formula; case; functional; remark; calculated initial band gap of the slab (before the kick) [eV]
initially bare Ge(100), with buckled dimers (p(2×2)), then modified (added F: 3.1 per nm²); recoil ejection of F from the surface, kick along the outward normal to the F atom, which has 1 F-Ge bond to the surface and is outermost, 1.28 nm² cell at 0 K; r²SCAN; on a coarse k-mesh that may miss the band edges; 0.67
monolayer of MoS2, then modified (S replaced by 2 O: 2.9 per nm²); recoil ejection of S from the surface, kick along the outward normal to the S atom, which has 4 S-Mo bonds to the surface and lies 2.17 Å below the highest atom, 1.40 nm² cell at 0 K; r²SCAN; on a coarse k-mesh that may miss the band edges; 0.48
Si(111), with one Cl on each top Si atom; recoil ejection of Si from the surface, kick along the outward normal to the Si atom, which has 4 Si-Si bonds to the surface and lies 2.83 Å below the highest atom, 1.15 nm² cell at 0 K; r²SCAN; on a coarse k-mesh that may miss the band edges; 1.36
hydroxylated monoclinic HfO2(-111), with 2.3 terminal OH and 2.3 bridging OH per nm², then modified (added HF: 0.8 per nm²); recoil ejection of F from the surface, kick along the outward normal to the F atom, which has 1 F-Hf bond to the surface and lies 0.16 Å below the highest atom, 1.31 nm² cell at 0 K; r²SCAN; on a coarse k-mesh that may miss the band edges; 4.88